DFT results

tetragonal ZrO<sub>2</sub> [P4<sub>2</sub>/nmc, #137] was studied in DFT-PBEsol, where its energy relative to the fluorite structure equals -20.77 meV/atom.